{"compound": "Zn4S3Se", "space_group": "Pmn2_1", "method": "GGA-PBEsol", "mass per unit volume [g/cm^3]": 4.539, "mean nearest-neighbour (NN) spacing [Å]": 2.333, "unit-cell parameter a [Å]": 7.662, "lattice parameter b [Å]": 6.632, "c [Å]": 6.287, "average distance from the Zn site to its 4 nearest neighbors [Å]": 2.350}
{"compound": "Al3NPAs", "space_group": "P3m1", "system": "uniaxial [1-100] strain of +2%, laterally clamped", "method": "HSE", "strain-induced change in total energy [meV atom⁻¹]": 3.350, "uniaxial stress (+ tensile, − compressive) [GPa]": 2.509}
{"compound": "Rh-Au compound Rh2Au3", "space_group": "I4/mmm", "method": "GGA-PBEsol", "C13 [GPa]": 187.8, "C33 [GPa]": 235.6, "C44 [GPa]": 76.89, "maximum spin magnetic moment on a single atom [μB]": 0.480, "Poisson's ratio (Voigt–Reuss–Hill average)": 0.383, "longitudinal wave speed cL in a polycrystal [km/s]": 4.054}
{"compound": "In3Al2P3Sb2", "space_group": "R3m", "system": "+0.75% shear strain between [11-20] and [0001]", "method": "SevenNet-0 (machine-learned potential)", "remark": "without LO-TO splitting", "highest phonon wavenumber at q = 0 (without LO–TO splitting) [1/cm]": 400}
{"compound": "Mg-La-Cu compound MgLaCu2", "space_group": "Fm-3m", "method": "HISS", "lowest Γ-point phonon frequency excluding acoustic modes (imaginary reported as negative) [1/cm]": 53.19}
{"compound": "stannite-type CuMn2InSe4", "space_group": "I-42m", "system": "(001) biaxial strain, ε = -0.75%", "method": "r²SCAN+rVV10", "maximum spin magnetic moment on a single atom [μB]": 4.324, "strain-induced change in total energy [meV atom⁻¹]": 0.443, "half-trace of the in-plane stress tensor (compression negative) [GPa]": -0.390}
{"compound": "SiCl4", "space_group": "I-42m", "method": "LDA", "remark": "without LO-TO splitting", "highest phonon wavenumber at q = 0 (without LO–TO splitting) [1/cm]": 589}
{"compound": "zirconium cobalt boride ZrCo3B", "space_group": "Pm-3m", "system": "keeping the ZrRh3B lattice", "method": "LDA", "DOS within ~0.2 eV of EF [states/eV per atom]": 0.374, "maximum spin magnetic moment on a single atom [μB]": 0.000}
{"compound": "Sn7S5SeTe", "space_group": "R3m", "method": "GGA-PBEsol", "remark": "without LO-TO splitting", "highest phonon wavenumber at q = 0 (without LO–TO splitting) [1/cm]": 222}
{"compound": "Al3Se2S2", "space_group": "C2/m", "method": "LDA", "DOS within ~0.4 eV of EF [states/eV per atom]": 0.200}
{"compound": "BaAsBS4", "space_group": "C2/m", "method": "GGA-PBEsol", "lowest Γ-point phonon frequency excluding acoustic modes (imaginary reported as negative) [1/cm]": 30.62, "average high-frequency dielectric constant": 5.724, "zero-frequency electronic refractive index (directional average)": 2.393}
{"compound": "yttrium tin telluride Y2SnTe4", "space_group": "C2/m", "method": "r²SCAN", "remark": "doubtful", "effective mass of electrons [m0]": 0.30}
{"compound": "NiAs-type PdTe", "system": "[1-100] axis strained uniaxially by +2.4%", "method": "r²SCAN+rVV10", "DOS within ~0.2 eV of EF [states/eV per atom]": 0.501, "strain-induced change in total energy [meV atom⁻¹]": 1.999, "uniaxial stress (+ tensile, − compressive) [GPa]": 1.292}
{"compound": "K2Au2SeS", "space_group": "Pmc21", "method": "HSE", "calculated E_gap [eV]": 2.92}
{"compound": "La2YGa", "space_group": "P4/mmm", "method": "PET-OMAD-S (machine-learned potential)", "remark": "without LO-TO splitting", "highest phonon wavenumber at q = 0 (without LO–TO splitting) [1/cm]": 149}
{"compound": "Mg2LaGdSc4Pt4", "space_group": "C2/m", "method": "GGA-PBEsol", "K0 [GPa]": 81}
{"compound": "Ga2BNP2", "space_group": "Cm", "method": "DD-PBE0", "calculated Eg^dir [eV]": 1.355}
{"compound": "Sr-Mg-Zn compound Sr2MgZn", "space_group": "P4/mmm", "method": "GGA-PBEsol", "DOS within ~0.2 eV of EF [states/eV per atom]": 0.751, "avg. Fermi velocity vF [10⁵ m/s]": 4.300, "G_VRH [GPa]": 14.56, "VRH-averaged elastic modulus E [GPa]": 36.31, "C11 [GPa]": 39.01, "C12 [GPa]": 15.35}
{"compound": "Zr-Sc-Ru-Rh compound Zr3Sc3Ru2Rh4", "space_group": "I4/mmm", "method": "GGA-PBEsol", "mass per unit volume [g/cm^3]": 8.513, "mean nearest-neighbour (NN) spacing [Å]": 2.772, "unit-cell parameter a [Å]": 4.568, "c [Å]": 19.11, "average distance from the Rh site to its 8 nearest neighbors [Å]": 2.791}
{"compound": "Y-Cu-Sn compound Y2Cu2Sn", "space_group": "Cmmm", "method": "r²SCAN", "lowest Γ-point phonon frequency excluding acoustic modes (imaginary reported as negative) [1/cm]": 85.92}
{"compound": "cadmium mercury zinc sulfide CdHgZn2S4", "space_group": "Cm", "method": "HSE", "lowest Γ-point phonon frequency excluding acoustic modes (imaginary reported as negative) [1/cm]": 33.03}
{"compound": "indium aluminum gallium antimonide In3Al2GaSb6", "space_group": "C2/m", "method": "HSE", "lowest Γ-point phonon frequency excluding acoustic modes (imaginary reported as negative) [1/cm]": 45.56}
{"compound": "Na3InI2Cl4", "space_group": "P-1", "system": "(001) biaxial strain, ε = +1%", "method": "PET-OMAD-S+D3(BJ) (machine-learned potential)", "mean atomic volume [Å³/atom]": 27.7}
{"compound": "HfMo3S5Te3", "space_group": "P3m1", "method": "r²SCAN+D3(BJ)", "net spin moment [μB per atom]": 0.06}